1. Au2BrCl (space group I41md): PBE+D3(BJ) cell length a 6.925 angstrom, lattice constant c 8.784 angstrom, volumetric mass density 8.031 g/cc, average nearest-neighbor distance ⟨d$_{NN}$⟩ 2.349 angstrom
2. ordered Hf$_{0.5}$Zr$_{0.5}$O$_2$ (space group Cmmm, #65), at a pressure of 4 GPa: PBEsol lowest Γ-point phonon frequency excluding acoustic modes (imaginary reported as negative) 95.81 cm-1, average ε$_∞$ 4.935, polarization-averaged long-wavelength refractive index 2.221